GeSi₈C (R3m) by PBEsol → calculated band gap 0.00 eV
CrK₂SiO₅ (Pmmn) by PBE+U → volume 14.2 Å³/atom
Cr₂Au₂O₇ (C2/m) by PBEsol → volume 15.0 Å³/atom
PdFe₂Ti₃ (P4/mmm) by PBEsol → volume 13.3 Å³/atom
barium metagermanate (BaGeO₃) (R3̄m), using the BaSiO₃ cell parameters by HSE06 → elastic constant C33 463.2 GPa, elastic constant C44 80.16 GPa, Poisson's ratio (Hill average) 0.286, longitudinal speed of sound in a polycrystal 6.770 km/s, transverse speed of sound in a polycrystal 3.707 km/s, elastic Debye temperature 541.2 K
Ti₃ZrHf₄O₄ (Cm), -0.8% equibiaxial strain in (010) by MACE-MPA-0 (machine-learned potential) → volume 14.2 Å³/atom
Pt₅Fe (C2/m) by PBEsol → lattice constant a 12.00 Å, lattice constant b 2.736 Å, lattice constant c 5.478 Å, density 19.59 g/cm³, mean distance to the nearest neighbour 2.691 Å, β of the conventional cell 103.4 °
Cu₃MoTi₄ (P4/mmm) by EAM (force field) → shear modulus (Hill average) 49.11 GPa, Young's modulus (Hill average) 130.2 GPa, elastic constant C11 157.7 GPa, elastic constant C12 108.5 GPa, elastic constant C13 109.5 GPa, elastic constant C33 146.9 GPa
In₃Gd₃Si (Imm2) by PET-OMat-S (machine-learned potential) → bulk modulus 54 GPa
ordered W₀.₇₅Mo₀.₂₅O₃ (Cm) by PBEsol → calculated smallest direct gap 1.079 eV
AlAgMg₂Te₄ (I4̄2m) by GW (G0W0 from HSE06) → calculated smallest direct gap 3.168 eV
ZnSb2SeSCl2 (Cm) by PBEsol → bulk modulus 24 GPa